compound, space group, functional, net moment [μB per atom]
Gd₃Mg₃AuTl₂, "P6̄2m, #189", r2SCAN, 0.0
La₂Ni₁₅Au₂, "R3̄m, #166", r2SCAN, 0.4
La₅MgSn₃, "P6₃/mcm, #193", r2SCAN, 0.3
CoNi₃Rh, "C2/c, #15", r2SCAN, 1.0
AlVO₃, "P2₁/m, #11", r²SCAN+U, 0.0
LiMnO(AsO4), P-1, r²SCAN+U, 0.0
K2CeYS4, P2/m, r²SCAN+rVV10, 0.1
EuOF, R-3m, r2SCAN, 0.0
Cs₂TcF₆, "P3̄m1, #164", r2SCAN, 0.0
Ni₆IrCu₂, "C2/m, #12", r2SCAN, 0.4
TiMnIr₆, "P4/mmm, #123", r2SCAN, 0.0
U₃NbSb₅, "P6₃/mcm, #193", r²SCAN+rVV10, 0.0
Ca₂EuRuO₆, "Pc, #7", r2SCAN, 0.0
Hg-1223 (Ba₂Ca₂Cu₃HgO₈), "P4/mmm, #123", r2SCAN, 0.0
AgMnAuO4, Imma, r²SCAN+U, 0.0
LaZrSe3, C2/m, r²SCAN+rVV10, 0.0